ferroelectric o-phase (Pca21) Hf₀.₅Zr₀.₅O₂ (001) layer between two grounded W (110) contacts, 8 cation planes thick, ordered alloy, bcc W strained to fit the film, abrupt single-domain model, polarization counted from cubic fluorite, with Sr in place of all the outermost cations and 1 O removed for each outermost cation at its top interface, polarized toward the top interface by TASK on r2SCAN+rVV10 geometries (remark: the same calculation in HSE06 missed its lab check; the film became distorted at an interface) => electron Schottky barrier height with polarization pointing away from the interface 2.24 eV, conduction-band offset from the electrode Fermi level (P toward the interface) 2.87 eV, hole barrier Φ_h at the interface with negative bound polarization charge 3.14 eV, depth of the valence-band maximum below the electrode Fermi level (P toward the interface) 2.51 eV
ferroelectric o-phase (Pca21) Hf₀.₅Zr₀.₅O₂ (111) layer between two grounded Ru (0001) contacts, 6 cation planes thick, ordered alloy, hcp Ru strained to fit the film, abrupt single-domain model, polarization counted from cubic fluorite, with Sn in place of all the outermost cations at its top interface, polarized away from the top interface by PBEsol with a finer k-mesh on r2SCAN+rVV10 geometries (remark: the same calculation in HSE06 missed its lab check; the film became distorted at an interface) => electron Schottky barrier height with polarization pointing away from the interface 2.18 eV, conduction-band offset from the electrode Fermi level (P toward the interface) 1.81 eV, hole barrier Φ_h at the interface with negative bound polarization charge 1.78 eV, depth of the valence-band maximum below the electrode Fermi level (P toward the interface) 2.15 eV